Calculated properties

| Compound | Symmetry | System | Functional | Remark | Result |
|---|---|---|---|---|---|
| ferroelectric orthorhombic HfO2 | - | zirconium–magnesium defect pair (Zr_{Hf}–Mg_{Hf}) | HSE06 hybrid DFT | the host may rearrange around Mg_Hf–Zr_Hf(+1); the host may rearrange around Mg_Hf(+1) | pairing energy (Fermi level at the host's own trapped hole's level, energy released on pairing) 0.48 eV |
| Ag4 P2 S7 | C2/c | chlorine at the sulfur position (Cl_{S}), 8f site, fractional coordinates 0.0, 0.37, 0.6 | r²SCAN with HSE06 band edges | - | emission FWHM at room temperature for electron capture in charge state 0 0.54 eV |
| Ac2 Cs2 Se6 Zr1 | C2/m | self-trapped electron | r²SCAN+rVV10 | - | E_ST 0.05 eV; depth of the level below the bottom of the conduction band 0.35 eV; distortion energy E_dist 0.30 eV |
| Cs3 H5 Zn1 | I4/mcm | lithium at the zinc position (Li_{Zn}), at the chemical potentials of the host's decomposition phases | r²SCAN with HSE06 band edges | further charges may be stable | E_form at the VBM (q = +1) 0.11 eV; E_form at the VBM (q = -1) 2.88 eV |
| La2 Mg1 Ni1 O6 | R-3 | aluminum at the magnesium position (Al_{Mg}) | r²SCAN with HSE06 band edges | further charges may be stable | number of unpaired electrons (q = +1) 0.00; number of unpaired electrons (q = 0) 1 |
| berndtite (SnS2) | P-3m1 | gallium at the tin position (Ga_{Sn}) | r²SCAN+rVV10 with HSE06 band edges | - | trap level E_t − E_v (2+/3+) 0.61 eV; trap depth E_c − E_t (2+/3+) 1.71 eV |
| Mo0.5W0.5O3 | P2_1/c | random alloy | HSE06 hybrid DFT | - | calculated electronic band gap 2.80 eV |
| TbAgPb | P63mc | dilute Sb solute | r2SCAN meta-GGA | it replaces Pb; with a chemical potential of -0.69 eV for the replaced atom | solution energy relative to the elemental solute -1.19 eV |
| Hf3 O12 Y4 | P-1 | interstitial oxygen (O_{i}) | r²SCAN with HSE06 band edges | - | trap level E_t − E_v (+/2+) 0.41 eV; trap depth E_c − E_t (+/2+) 5.71 eV; trap level E_t − E_v (0/+) 0.99 eV; donor ionization energy (0/+) 5.12 eV; trap level E_t − E_v (2−/0) 1.69 eV; trap depth E_c − E_t (2−/0) 4.43 eV |
| Pd2 Se3 | Cmcm | - | HSE06 hybrid DFT | - | calculated energy band gap of an isolated layer 1.31 eV |
| Ba1 O6 Ta2 | P-31m | interstitial barium (Ba_{i}) | r²SCAN with HSE06 band edges | further charges may be stable | number of unpaired electrons (q = +2) 0.00; number of unpaired electrons (q = +1) 1; number of unpaired electrons (q = 0) 0.00 |
| Ca1 O4 Ru1 | Pbcn | - | r2SCAN meta-GGA | - | net spin moment 0.00 μB per atom |
| Sr5Al2Sb6 | Pnma | As on Sb's site, site 8d at 0.17 0.56 0.17, in the growth that favours it most | r²SCAN+rVV10 with HSE06 band edges | Its formation energy is below zero at every Fermi level, so either the crystal takes up this defect in bulk, or a competing phase that would limit it isn't listed | E_form at the VBM (q = 0) -0.13 eV |
| Si | - | carbon–bismuth defect pair (C_{i}–Bi_{Si}) | HSE06 hybrid DFT | the host may rearrange around Bi_Si–C_i(0) | pairing energy (neutral pair from neutral constituents, energy released on pairing) 0.91 eV |
| F6 Nb1 Rb2(0001) slab | P-3m1 | terminated by Rb over 3 F, from the bulk band edges | HSE06 hybrid DFT | - | VBM depth below vacuum 3.99 eV |
| wolframite-type ScTaO4 | P2/c | O vacancy, site 4g at 0.28 0.39 0.06 | r²SCAN with HSE06 band edges | further charges may be stable | number of unpaired electrons (q = +2) 0.00; number of unpaired electrons (q = +1) 1; number of unpaired electrons (q = 0) 0.00; number of unpaired electrons (q = -1) 1 |